DFT results

[r2SCAN+rVV10 with HSE06 band edges] SiGe(110)/Bi2O2Se(103) junction: valence band offset (film relative to the substrate) = 1.19 eV, conduction band offset (film relative to the substrate) = 1.24 eV
[r2SCAN+rVV10 with HSE06 band edges] Fm-3m RbCl(100) on P-3m1 AgScSe2(10-10): valence band offset (film relative to the substrate) = -2.49 eV, conduction band offset (film relative to the substrate) = 2.45 eV
[r2SCAN+rVV10 with HSE06 band edges] InGaAs2(100) [zincblende (110)]/ZrSe2(0001) junction: valence band offset (film relative to the substrate) = 0.607 eV, conduction band offset (film relative to the substrate) = 0.321 eV
[r2SCAN+rVV10 with HSE06 band edges] GeS(100)/AlSb(110) junction: valence band offset (film relative to the substrate) = -0.829 eV, conduction band offset (film relative to the substrate) = -0.694 eV